Q: What does r2SCAN+rVV10 give for intermetallic Ni<sub>2</sub>CuAg<sub>3</sub> (Amm2) (remark: doubtful: it includes the strain energy of another functional's geometry)?
A: The formation energy referenced to the I4/mmm phases of NiCu<sub>2</sub> and NiAg<sub>2</sub> is 46.69 meV per atom.